| crystal | space group | method | remark | result |
|---|---|---|---|---|
| Ag₆AsF₁₂ | R3̄ | r2SCAN | - | DOS at the Fermi level 0.36 per eV per atom |
| V₅Ge | Cmmm | r2SCAN | - | V_zz(Ge) 4.85 ×10²¹ V/m²; electric field gradient asymmetry η at the germanium nucleus 0.49; size of the Ge NMR quadrupolar coupling C_Q 23.0 MHz; highest nuclear quadrupole resonance frequency of germanium 3.76 MHz |
| CaFeO3 | Pnma | r²SCAN+U | - | magnetization 0.87 T; spin polarization of the density of states at the Fermi level 100 % |
| Ti2Rh5Si | Pbam | r2SCAN | - | optical absorption per unit volume of a small spherical particle in water between 400 and 700 nm 6.6 μm²/μm³; optical absorption per unit volume of a small spherical particle in water between 700 and 1350 nm 3.1 μm²/μm³ |
| RhCa₄P | P4/mmm | r2SCAN | - | reflectance at a wavelength of 450 nm 28 %; reflectance at a wavelength of 550 nm 37 %; reflectance at a wavelength of 633 nm 38 %; reflectance at a wavelength of 650 nm 37 % |
| In₂Pt₃Sr | P6/mmm | r2SCAN | - | calculated E_g (with SOC) 0.00 eV |
| RbSrZnBr5 | C2/c | r²SCAN+rVV10 | - | ⟨q_Bader⟩(Rb) 0.87 e; ⟨q_Bader⟩(Sr) 1.59 e; ⟨q_Bader⟩(Zn) 1.05 e; ⟨q_Bader⟩(Br) -0.70 e |
| Ag2RhF5 | Cmcm | r2SCAN | - | mean Ag Bader volume 21.2 Å³; mean Rh Bader volume 12.1 Å³; mean F Bader volume 13.7 Å³ |
| Al₉Zn₃S₁₆ | R3m | r2SCAN | metallic, and in good metals electrons carry most of the heat | bulk modulus divided by modulus of rigidity 2.45; P-wave velocity V_P 6.82 km/s; shear wave velocity 3.51 km/s; mean sound velocity v_m 3.93 km/s; θ_D 446 K; theoretical minimum κ_L 1.1 W/m·K |
| SnZn₃La₄ | R3̄m | r2SCAN | - | Im ε_inter at ħω = 3 eV 9.9; Im ε_inter at ħω = 5 eV 7.1 |
| Zn₂LiKO₃ | P4₂/mnm | r2SCAN | - | volume per atom 12 Å3/atom |
| AuCs₆H₂Br₃ | C2/m | r²SCAN+rVV10 | - | electron band mass 0.59 m0 |
| TaCuS₂ | P6₃mc | r2SCAN | - | DOS at the Fermi level 0.022 per eV per atom |
| K₂Cs₂OBr₂ | I4/mmm | r²SCAN+rVV10 | - | energy separation between the two highest valence bands 0.00 eV |
| C₁₅H₁₆AgN₃O₃S | P1̄ | r2SCAN | - | r²SCAN energy gap without spin-orbit interaction 2.91 eV |
| Ag₂Pt | P3̄m1 | r2SCAN | - | Re(ε) at 633 nm -9.3; imaginary part of the dielectric function at 633 nm 12 |